First-principles data

HfZrO4 (Pc), Si_Hf–N_O, polar orthorhombic phase, Hf and Zr in alternate (001) planes, charge +2, spin 1/2, on the O site with 2 Hf and 2 Zr at a mean 2.19 Å, about C1 symmetry, nucleus: O with 1 N at 1.36 Å, 1 Zr at 2.15 Å and 1 Hf at 2.24 Å, 1.36 Å from the atom with the most spin | DD-PBE0 on HSE06 geometries | isotropic ¹⁷O hyperfine coupling a -21.1 MHz | axial ¹⁷O hyperfine coupling b (A∥ = a + 2b) -37.4 MHz | quadrupole coupling eQVzz/h of ¹⁷O -11.3 MHz | net spin on the atom (in its Voronoi cell) 0.208 electrons
monoclinic ZrO2, Ta_Zr–Si_Zr, charge 0, spin 1/2, about C1 symmetry, nucleus: O with 3 Zr at 2.08 to 2.14 Å, 2.79 Å from the atom with the most spin | r2SCAN on HSE06 geometries (remark: this charge is never the stable one; in a test radical the isotropic part was over 25% off the all-electron value) | isotropic ¹⁷O hyperfine coupling a -49.1 MHz | axial ¹⁷O hyperfine coupling b (A∥ = a + 2b) -4.60 MHz
baddeleyite-type HfO2, Sr_Hf–S_O, charge +1, spin 1/2, on the O site with 3 Hf at a mean 2.08 Å, about C1 symmetry, nucleus: O with 1 S at 1.66 Å, 2 Hf at 2.19 to 2.25 Å and 1 Sr at 2.46 Å, 1.66 Å from the atom with the most spin | HSE06 hybrid DFT (remark: this charge is never the stable one) | isotropic ¹⁷O hyperfine coupling a -23.7 MHz | axial ¹⁷O hyperfine coupling b (A∥ = a + 2b) -24.9 MHz | quadrupole coupling eQVzz/h of ¹⁷O -8.06 MHz | field-gradient asymmetry η 0.17 | net spin on the atom (in its Voronoi cell) 0.137 electrons | net s spin on the atom (in its PAW sphere) 0.004 electrons
sapphire (Al2O3), Ga_Al–Cl_O, charge 0, spin 1/2, about C1 symmetry, nucleus: O with 3 Al at 1.81 to 1.93 Å, 2.42 Å from the atom with the most spin | PBEsol on HSE06 geometries (remark: this charge is never the stable one) | isotropic ¹⁷O hyperfine coupling a -32.4 MHz | axial ¹⁷O hyperfine coupling b (A∥ = a + 2b) -4.78 MHz | quadrupole coupling eQVzz/h of ¹⁷O 2.02 MHz | net spin on the atom (in its Voronoi cell) 0.037 electrons